Calculated properties

Calculations on the etch step (*Ge)GeH2F + HCl(g) → *GeH + GeH2ClF(g) (HCl breaking the last Ge-Ge back bond) on Ge(111) surface with each topmost Ge atom bonded to one H atom (simulation box with 1.25 nm² in-plane area) with HSE06-D3(BJ)//r²SCAN+rVV10 with a ωB97M-V cluster correction (remark: not checked against measurements) yield an adsorption energy before reaction (negative if bound) of -0.31 eV, a reaction energy (from the separated reactants to the separated products) of -0.09 eV, a reaction energy (from the separated reactants to the adsorbed products, before desorption) of -0.35 eV and a desorption energy of the gaseous product of 0.26 eV.

Calculations on the band of the symmetric C-H stretch of CH3 bonded to C (mixed with the symmetric C-H stretch of CH2 bonded to two C; one mode per cell) at the reacting site after the step O-H* + Si(nPr)Cl3 → O-Si(nPr)Cl2* + HCl on hydroxylated m-HfO$_2$($\bar{1}$11) with 2.3 terminal and 2.3 bridging OH groups per nm² (computational cell 1.3 nm² in area) with GGA-PBEsol (remark: such values missed their lab check in r2SCAN+rVV10; the product may have lower forms) yield a harmonic wavenumber of 2940 cm-1.

With GGA-PBEsol, we obtain for the band of the symmetric Ge-O stretch of OH bonded to Ge (one mode per cell) at the reacting site before the step Ge-O-H* + Hf(NMe2)4 → Ge-O-Hf(NMe2)3* + HNMe2 (earlier: GeCl4 binds at O-H and loses Cl as HCl, then H2O replaces the grafted group's Cl with OH, releasing HCl (three times)) on (101)-oriented alpha-cristobalite SiO$_2$ with 4.9 Q3 Si-OH surface sites per nm² (computational cell 1.6 nm² in area) (remark: not checked against measurements; less sure, as it couples to atoms that were held) an infrared intensity (per cell, field normal to the surface) of 4.3 km/mol.

With HSE, we obtain for Ag on Si's site in 3C-SiC in F-43m (in its lowest form at each charge) (remark: not checked against measurements) a relaxation volume (charge 0) of 8.6 Å³, a slope of the formation energy with tensile biaxial strain in the (001) plane (charge 0) of -165 meV/% and a slope of the formation energy with tensile strain under uniaxial stress along [110] (charge 0) of -87 meV/%.

With PBEsol ΔSCF on r²SCAN+rVV10 geometries, we obtain for a W atom (bonded to 6 F, and to O of the surface) of intact adsorbed WF6 on hydroxylated MgO(111) substrate with 13.1 × 10¹⁴ bridging OH groups/cm² (surface coverage 1.09 nm⁻²) (remark: its lab check passed, but had no case like this; its calibration, in a metal, may not carry over; at best metastable, as a reacted form is lower; a bond of the surface opens; less sure, as electrons probably drifted into a level that the hole pulls down; functionals disagree widely; less sure for a transition metal in a compound) a core-level W 4f7/2 binding energy (from the vacuum level of the adsorbate-free surface, calibrated to one measured line) of 38.99 eV.

Calculations on nitrogen loss from adsorbed N$_2$O (N$_2$O* → NO* + N*) on the Ru(0001) slab carrying 1.9 preadsorbed C5H4Me groups per nm² (slab area 1.59 × 10⁻¹⁴ cm² per cell) with RPBE//rev-vdW-DF2 yield an activation barrier from the adsorbed reactant of 0.10 eV, a reverse activation barrier from the separately adsorbed products of 2.33 eV and an energy of the transition state relative to the gas-phase reactant of -0.12 eV.

With r²SCAN molecular dynamics, we obtain for the recoil ejection of ZrF from the surface of initially bare monoclinic ZrO2(-111), then modified (O replaced by 2 F: 0.8 per nm²) (kick along the outward normal to the group ZrF as a whole with ligands that it shared with its neighbours, which has 5 Zr-O, 1 Zr-F and 1 F-Zr bonds to the surface and whose Zr lies 1.15 Å below the highest atom, 1.33 nm² cell at 0 K, one trajectory after a recoil of 21.11 eV, the departing fragment being the kicked atoms with any ligands that hung on them, less any that have broken away) (remark: may be off, as the trajectory didn't conserve energy well) a kinetic energy of the departing fragment along the normal (at 105.12 fs) of 1.06 eV, a kinetic energy of the departing fragment along the normal (at 148.75 fs) of 0.52 eV, a kinetic energy of the departing fragment along the normal (at 211.45 fs) of 0.55 eV and a kinetic energy of the departing fragment along the normal (at 289.43 fs) of 0.38 eV.

With PBEsol on HSE06 geometries, we obtain for Ca on Ga's site in wurtzite GaN in P63mc (charge 0, spin 1/2, about Cs symmetry, nucleus: Ga with 4 N at 1.94 to 1.96 Å, 3.4 Å from the atom with the most spin, mean of 2 alike) (remark: the sign means little, as η is near 1) a quadrupole coupling eQVzz/h of ⁶⁹Ga of -4.06 MHz.

With HSE, we obtain for a defect pair of a Mg atom occupying an Al lattice site and an Y atom occupying an Al lattice site in α-alumina (charge 0, spin 1/2, about C1 symmetry, nucleus: O with 2 Al at 1.85 to 1.92 Å, 1 Mg at 2.00 Å and 1 Y at 2.11 Å, 2.22 Å from the atom with the most spin) a net p spin on the atom (in its PAW sphere) of 0.250 electrons.

With r²SCAN on r²SCAN+rVV10 geometries, we obtain for a surface W atom (bonded to 10 W, and to Mo of the adsorbate; level with the adsorbate-free surface's top heavy atom) beside reacted Mo(NtBu)2(NMe2)2 (split into C10H24MoN3 (on W) and C2H6N (on W)) on W(110) (clean surface) (surface coverage 0.67 nm⁻²) (remark: other products may be lower) a Bader charge of W (ground state) of 0.00 e and a Bader charge of W (with the core hole, counting its charge) of -0.62 e.

With rev-vdW-DF2//r²SCAN+rVV10, we obtain for NF$_3$ on fluorinated bixbyite Y$_2$O$_3$(111) (3.1 bridging F/nm²) (molecular adsorbate, areal density 0.52 nm⁻²) (remark: not checked against measurements; at best metastable, as a reacted form is lower in r2SCAN+rVV10) an adsorption energy (negative if bound) of -0.33 eV.

Calculations on the protonolysis reaction Nb(CH$_3$)$_3$Cl$_2$(g) + CH$_3$OH(g) → Nb(CH$_3$O)(CH$_3$)$_3$Cl(g) + HCl(g) with PW6B95-D3(BJ)//ωB97X-D3(BJ) (remark: the same calculation in ωB97M-V missed its lab check on activation energies) yield an activation enthalpy at 298 K (from separated reactants, singlet path) of 19.6 kJ/mol.

Calculations on lanthanum-doped rocksalt Zn$_{0.67}$Mg$_{0.33}$O, dopant site fraction 8.33%, compensating cation-vacancy site fraction 4.17% (fully relaxed, single Zn$_{26}$Mg$_{16}$La$_4$O$_{48}$ SQS) with r²SCAN+rVV10 yield a mean Bader charge of Zn of 1.30 e, a mean Bader charge of Mg of 1.75 e, a mean Bader charge of La of 2.04 e and a mean Bader charge of O of -1.46 e.

With optB88-vdW//rev-vdW-DF2, we obtain for Rh(CH3C(O)CHC(CH2)O)(acac) adsorbed on Rh(100) (acac: acetylacetonate) (remark: the same calculation in rev-vdW-DF2 missed its lab check) a formation energy (against Rh(s), CH4(g), H2O(g) and H2(g)) of 8.12 eV.

Calculations on an O atom (bonded to 3 In and 1 Ga at 1.88 to 2.34 Å) in amorphous In-Ga oxide (In:Ga = 2:1) (defect-free, quenched sample 4) with LAK on r²SCAN geometries (remark: such values missed their lab check; a learned potential made the glass) yield a quadrupole coupling C_Q of ¹⁷O of -2.38 MHz.

Calculations on a regular Al-O bond near the interface of Al2O3 on As-terminated In0.5Ga0.5As(001) (1.0 Å into the amorphous Al2O3 from interface 1, the upper As-terminated (001) face of In0.5Ga0.5As against Al2O3, total charge 0, reaction: Al-O + NH3 → Al-NH2 + H-O) with r²SCAN+rVV10 + transition-state theory with a kT/h prefactor (remark: one path at one site in one model; the bonds that change differ from those named; an end point may not be fully relaxed; not checked against measurements) yield a log10 of the zero-point-corrected forward rate per second (at 125 °C) of -20.9 and a log10 of the zero-point-corrected forward rate per second (at 400 °C) of -6.9.

With rev-vdW-DF2, we obtain for the band of the symmetric Ir-O stretch of O bonded to three Ir (one mode per cell) at the reacting site after the step MoO2Cl2 → MoOCl2* + O* on bare Ir(111) (1.0 nm² cell) (remark: the product may have lower forms) a mean length of the stretching bonds of 2.060 Å.

Calculations on one H atom captured by the Ti monovacancy in tetragonal TiTaN$_2$ in I4$_1$/amd (1 N neighboring H, with off-lattice displacement of host N) with r²SCAN (remark: the real crystal is probably full of vacancies, unlike this ideal one; rough, from a coarse k-mesh) yield a relaxation volume of -1.8 Å³.

Calculations on gaseous SiH(NMe2)2 (name: bis(dimethylamido)hydridosilicon) with G0W0@ωB97X-D3(BJ)//ωB97X-D3(BJ) (remark: not checked against measurements) yield a binding energy of occupied level 1 (counted from the highest, with levels of like energy grouped) of 7.0 eV, a binding energy of occupied level 2 (counted from the highest, with levels of like energy grouped) of 8.5 eV, a binding energy of occupied level 3 (counted from the highest, with levels of like energy grouped) of 8.7 eV, a binding energy of occupied level 4 (counted from the highest, with levels of like energy grouped) of 9.0 eV, a binding energy of occupied level 5 (counted from the highest, with levels of like energy grouped) of 9.7 eV and a binding energy of occupied level 6 (counted from the highest, with levels of like energy grouped) of 12.0 eV.

With LAK on r²SCAN geometries, we obtain for a Ga atom (bonded to 4 O; 3.86 Å from the defect) at an O vacancy holding one H (charge -1; as H on metal; the missing O was bonded to 2 Ga and 1 Zn; nearest metals Zn at 1.6 Å, Ga at 1.7 Å, Ga at 1.9 Å, Ga at 3.2 Å and Ga at 3.2 Å) in a-In–Ga–Zn–O with cation ratio In:Ga:Zn = 1:4:1 (remark: such values missed their lab check; a learned potential made the glass; metals trap two of the electrons, and in HSE06 such forms are almost never as stable as charge +1; the sign means little, as η is near 1) a quadrupole coupling C_Q of ⁷¹Ga of -9.6 MHz.

Calculations on Zn-Hf codoped zincblende Al$_{0.67}$Sc$_{0.33}$N with 8.33% and 8.33% of the cations replaced, respectively (fully relaxed, single Al$_{24}$Sc$_{16}$Hf$_4$Zn$_4$N$_{48}$ SQS) with HSE06 on r²SCAN+rVV10 geometries (remark: not checked against measurements) yield an energy relative to the wurtzite phase of 126.8 meV per formula unit.

With RPBE on rescaled rev-vdW-DF2 geometries, we obtain for the Si-terminated PtSi(011) slab with one Rh atom substituted for Si in its uppermost atomic plane (c > a > b cell setting, Rh does not stay on the site when relaxed) (remark: the same calculation in rev-vdW-DF2 missed its lab check on pure metals) a substitution energy (Rh taken from solid Rh, Si returned to solid Si) of 1.05 eV and a segregation energy (from the like site 5.1 Å deep, negative if this site is favored) of -0.47 eV.

With HSE, we obtain for As on In's site in zinc-blende InP in F-43m (net spin 1 μB at charge +1 and 0 μB at charge 0) a transition level above valence band (+1/0) of 0.91 eV and a transition level below conduction band (+1/0) of 0.44 eV.

With GGA-PBEsol, we obtain for the band of the Si-O stretch of OH bonded to Si (mixed with the bend of OH bonded to Si; motion of the slab's own bonds; the higher in wavenumber of 2 such; one mode per cell) at the reacting site after the step H2O(g) → OH* + H* (at the two atoms of one dimer (bare Si and bare Ge)) on otherwise H-covered Si(001)-2×1 (2.4 nm² cell) (remark: the product may have lower forms) a mean length of the stretching bonds of 1.669 Å.

With r²SCAN, we obtain for interstitial Li in zinc oxide (ZnO) (charge +1, C3v symmetry, atom: the defect's Li, with 3 O and 6 Zn as neighbours) an on-site force constant (stiffest axis, with all other atoms held) of 6.47 eV/Å², an on-site force constant (middle axis, with all other atoms held) of 6.23 eV/Å² and an on-site force constant (softest axis, with all other atoms held) of 4.07 eV/Å².

Calculations on a defect pair of a F atom occupying an O lattice site and a P atom occupying a Si lattice site in zircon-type ZrSiO$_4$ (charge -1, spin 1/2, about C1 symmetry, nucleus: O with 1 P at 1.65 Å and 2 Zr at 2.18 to 2.24 Å, 4.21 Å from the atom with the most spin) with r²SCAN on HSE06 geometries (remark: this charge is never the stable one; in a test radical the isotropic part was over 25% off the all-electron value) yield an isotropic ¹⁷O hyperfine coupling a of -26.8 MHz and an axial ¹⁷O hyperfine coupling b (A∥ = a + 2b) of -2.02 MHz.

Calculations on an I atom (bonded to 2 Ga of the surface) of reacted SiH2I2 (split into SiH2 (on O) and 2 × I (on Ga)) on adsorbate-free β-Ga$_2$O$_3$(010) (surface coverage 0.73 nm⁻²) with r²SCAN ΔSCF on r²SCAN+rVV10 geometries (remark: its lab check passed, but had no case like this; the surface is metastable, as it has a lower form; other products may be lower) yield a core-level I 3d5/2 binding energy (from the vacuum level of the adsorbate-free surface, calibrated to one measured line) of 626.16 eV.

With harmonic transition-state theory on rev-vdW-DF2, we obtain for the reaction Rh(acac)2* + H* → Rh(acac)* + Hacac* on Al/Rh-terminated RhAl(110) (Hacac: acetylacetone (enol), acac: acetylacetonate) (remark: this method missed its lab check on barriers; the saddle is only one stage's, and another may be higher; a lower path, on which other bonds change too, may exist; the barrier may be far too high, as the path may not begin at the reactant's lowest pose; DFT didn't follow the whole path) a log10 of the forward rate constant in s⁻¹ (300 °C, per site at unit coverages) of -0.9, a log10 of the forward rate constant in s⁻¹ (400 °C, per site at unit coverages) of 1.3 and a log10 of the backward rate constant in s⁻¹ (300 °C, per site at unit coverages) of 1.3.

Calculations on an isolated [100] nanowire with a diameter of 1.48 nm, made of orthorhombic hafnium disilicide (HfSi$_2$) in Cmcm (periodic Hf$_{13}$Si$_{26}$ cell of 39 atoms, current parallel to the wire, at 300 K) with r²SCAN (remark: not checked against measurements; partly reconstructed from the ideal cut; very sensitive to the Fermi level) yield a ballistic conductance of 3.61 G₀, a ballistic conductance per cross-sectional area of 0.162 ×10¹⁵ S/m², a ratio to the bulk's ballistic conductance per area of 0.445 and a ratio to the bulk's conductivity (at the same constant relaxation time) of 0.175.

With r²SCAN+rVV10, we obtain for a slab model of the orthorhombic Pca21 Hf$_{0.5}$Zr$_{0.5}$O$_2$ (100) surface (free-standing, 6 cation layers) (polar axis c, Hf and Zr in alternate planes, 1×2 cell, bare, doped with 1 Ce for Hf per 51 Å² cell, dopants in the outermost cation layer at the face with the lower vacuum level before doping) (remark: this method missed its lab check; the doped film is only metastable; includes a lasting rearrangement of the host) a segregation energy from the film's middle (negative if favorable) of -0.889 eV per Ce.

With TASK, we obtain for a V_N–Cl pair near the SiO$_2$/GaN heterointerface on the polar faces (1.3 Å deep in GaN, interface 1, Ga-face (0001) GaN/SiO$_2$) (remark: one site in one model; shallow levels aren't counted) a stable charge with the Fermi level at the VBM of GaN of 2 e and a stable charge with the Fermi level at the CBM of GaN of 0.00 e.

With HSE, we obtain for Zn_Hf near the a-HfO$_2$/a-InGa$_3$Zn$_2$O$_8$ interface (distance to interface 1 = 1.7 Å, in a-HfO$_2$, O coordination number 6) (remark: one site in one model; this method missed its lab check) an isotropic O-17 hyperfine coupling of the atom with the most spin (charge state -1) of -47.6 MHz.